optB86b-vdW gives the (001) surface of HfTe3 in P21/m a surface energy γ of 0.22 J/m2.
r²SCAN gives the (100) monoclinic Mo4Lu2O15 surface in P21/c (remark: may be polar) a surface energy γ of 0.83 J/m2.
r²SCAN gives the (0001) surface of ZrMn2 in P63/mmc a surface energy γ of 2.35 J/m2.
r²SCAN gives the (110) tetragonal Ni4ZrGe2 surface in P42/mnm (non-spin-polarized) a surface energy γ of 1.93 J/m2.
r²SCAN predicts that the (21-30) hexagonal SnHfCu2 surface in P63/mmc has a surface energy γ of 1.50 J/m2.
r2SCAN+rVV10 gives the (113) tetragonal SnTe3 surface in P4/mmm a surface energy γ of 0.36 J/m2.
r²SCAN gives the (110) cubic CdCu6O8 surface in Fm-3m a surface energy γ of 0.86 J/m2.
r²SCAN predicts that the (11-1) surface of Sr2IrTaO6 in C2/m has a surface energy γ of 1.53 J/m2.
r²SCAN gives the (111) orthorhombic GaPt4Fe3 surface in Pmmm a surface energy γ of 1.77 J/m2.
r2SCAN+rVV10 gives the (331) surface of Rb2AgErCl6 in Fm-3m (remark: perhaps lowered by a distortion) a surface energy γ of 0.31 J/m2.
r²SCAN gives the (001) tetragonal SnIn2Y surface in P4/mmm a surface energy γ of 0.71 J/m2.
r2SCAN+rVV10 predicts that the (100) half-Heusler SnNiTh surface (non-spin-polarized) has a surface energy γ of 1.51 J/m2.
r²SCAN gives the (10-13) 1:2 ordered perovskite Ta2MgBa3O9 surface a surface energy γ of 1.21 J/m2.
r2SCAN+rVV10 gives the (11-23) Ni3Mg2Si Laves phase surface (non-spin-polarized) a surface energy γ of 2.08 J/m2.
r²SCAN gives the (001) monoclinic MnSiB surface in P21/m a surface energy γ of 2.07 J/m2.
r²SCAN gives the (10-11) alpha-K2CO3 surface a surface energy γ of 0.36 J/m2.
r²SCAN predicts that the (201) surface of La2NpO6 in C2/m has a surface energy γ of 0.79 J/m2.
r²SCAN gives the (100) surface of layered perovskite Sr2MoO4 in I4/mmm a surface energy γ of 1.15 J/m2.
r²SCAN predicts that the (110) tetragonal Sc4LiO5 surface in I4/m has a surface energy γ of 1.42 J/m2.
r²SCAN predicts that the (010) orthorhombic Al2Cu3La surface in Cmmm has a surface energy γ of 1.38 J/m2.
r²SCAN gives the (110) surface of HfPd3 in Pm-3m a surface energy γ of 2.04 J/m2.
r²SCAN gives the (100) orthorhombic Ga4NiTb surface in Cmcm (non-spin-polarized) a surface energy γ of 1.21 J/m2.
r2SCAN+rVV10 gives the (10-11) hexagonal Ru3ThSi2 surface in P6/mmm a surface energy γ of 2.39 J/m2.
r²SCAN gives the (110) monoclinic TiLiKO3 surface in C2/c a surface energy γ of 0.45 J/m2.